hexagonal Na3Sb (space group P63/mmc), neutral Cu interstitial, 24-atom cell
functional: r2SCAN
maximum change in position of a host atom: 2.644 Å

cuprite (Cu2O), neutral H at an interstitial site, 24-atom simulation cell
functional: PBEsol
maximum change in position of a host atom: 0.144 Å

hcp Cu (space group No. 194), neutral H at an interstitial site, 36-atom simulation cell
functional: PBEsol
maximum change in position of a host atom: 0.039 Å

Hf2GeSiO8 (space group C2), neutral O vacancy (next to 1 Ge), 24-atom cell
functional: r2SCAN
maximum change in position of a host atom: 0.336 Å

LaB6 (space group No. 221), neutral H at an interstitial site, 28-atom simulation cell
functional: PBE
maximum change in position of a host atom: 0.032 Å

Zr2CSn MAX phase (space group P63/mmc), neutral C interstitial, 32-atom cell
functional: r2SCAN
maximum change in position of a host atom: 0.649 Å

Ba2LiOsO6 (space group No. 225), neutral H at an interstitial site, 30-atom simulation cell
functional: LDA
maximum change in position of a host atom: 0.282 Å

WO3 (space group Pm-3m), neutral O interstitial, 32-atom cell
functional: r2SCAN
maximum change in position of a host atom: 0.006 Å

Ge3Si7 (space group No. 8), neutral Cu at an interstitial site, 30-atom simulation cell
functional: LDA
maximum change in position of a host atom: 0.074 Å

TiVI6 (space group P-31m), neutral C interstitial, 24-atom cell
functional: PBE+D3(BJ)
maximum change in position of a host atom: 0.892 Å

Ti3WCN (space group No. 44), neutral C interstitial, 30-atom simulation cell
functional: PBE
maximum change in position of a host atom: 0.090 Å

SnSi5C6 (space group No. 8), neutral C interstitial, 24-atom simulation cell
functional: PBE
maximum change in position of a host atom: 0.522 Å